{"compound": "Ir1 Pt8", "space_group": "I4/mmm", "system": "(110) surface, film thickness 17.6 Å", "method": "r²SCAN", "E_surf [J m-2]": 2.00}